Calculated properties

crystal & system & method & remark & thermochemical threshold E_th(0 K) [eV] \\
\hline
gas-phase dissociative electron attachment e⁻ + InCl3(NHMe2) → InCl2(NHMe2) + Cl⁻ & - & r²SCAN-D4//ωB97X-D3(BJ) & not checked against measurements & 0.42 \\
gas-phase dissociative ionization e⁻ + TaCl4(OtBu) → TaCl3(OtBu) + Cl⁺ + 2 e⁻ & - & r²SCAN-D4//ωB97X-D3(BJ) & not checked against measurements & 17.06 \\
gas-phase dissociative ionization e⁻ + GeCl2(OtBu) → GeCl2 + OtBu⁺ (rearranged) + 2 e⁻ & - & B2GP-PLYP-D3(BJ)//ωB97X-D3(BJ) & not checked against measurements & 7.70 \\
gas-phase dissociative ionization e⁻ + InMeCl → InMe⁺ + Cl + 2 e⁻ & - & r²SCAN-D4//ωB97X-D3(BJ) & not checked against measurements & 10.24 \\
the gas-phase dissociative ionization e⁻ + BMeCl → BCl + CH3⁺ + 2 e⁻ & - & PBE0-D3(BJ)//ωB97X-D3(BJ) & not checked against measurements & 13.03 \\
gas-phase dissociative ionization e⁻ + MeOH → CH3 + OH⁺ + 2 e⁻ & parent molecule: methanol & PBE0-D3(BJ)//ωB97X-D3(BJ) & - & 16.76 \\
the gas-phase dissociative electron attachment e⁻ + YHEt2 → YEt2 + H⁻ & - & CCSD(T)//ωB97X-D3(BJ) & not checked against measurements & 2.42 \\
neutral loss of NH2 on electron ionization of gaseous Sn(NH2)3 (products: Sn(NH2)2⁺ + NH2 + 2 e⁻) & - & B2GP-PLYP-D3(BJ)//ωB97X-D3(BJ) & not checked against measurements & 9.60 \\